{"formula": "HfPtSeSTe2", "case": "sheet, on the lattice of HfZrSeSTe2", "xc": "PBEsol", "work function [eV]": 4.7}
{"formula": "PdTaNbS6", "case": "atomically thin sheet, +1% biaxial strain in its plane", "xc": "PBE", "work function [eV]": 5.5}
{"formula": "CuZnPCl", "case": "atomically thin sheet, on the lattice of MnZnPCl", "xc": "PBE", "remark": "doubtful", "work function [eV]": 5.2}
{"formula": "TaSnSe2S2", "case": "sheet", "xc": "PBEsol", "remark": "doubtful", "work function [eV]": 5.2}
{"formula": "WMo2SnTe8", "case": "atomically thin sheet, +1.5% uniaxial strain in its plane, at right angles to a shortest lattice vector", "xc": "rev-vdW-DF2", "remark": "doubtful", "work function [eV]": 4.7}
{"formula": "Mn2VSbS5", "case": "atomically thin sheet", "xc": "PBE", "remark": "doubtful", "work function [eV]": 5.3}
{"formula": "Re2VS4Se2", "case": "atomically thin sheet", "xc": "r2SCAN", "remark": "doubtful", "work function [eV]": 4.1}
{"formula": "NbMoS4", "case": "sheet, +1% uniaxial strain in its plane, at right angles to a shortest lattice vector", "xc": "PBEsol", "work function [eV]": 6.1}
{"formula": "Ge3S5Te", "case": "atomically thin sheet", "xc": "PBE", "remark": "doubtful", "work function [eV]": 5.2}
{"formula": "TaSnS4", "case": "atomically thin sheet, +1% biaxial strain in its plane", "xc": "PBEsol", "work function [eV]": 5.6}
{"formula": "C", "case": "atomically thin sheet", "xc": "PBE", "work function [eV]": 4.3}
{"formula": "HfSnS2Se2", "case": "atomically thin sheet, +1% uniaxial strain in its plane, at right angles to a shortest lattice vector", "xc": "PBE", "remark": "doubtful", "work function [eV]": 6.2}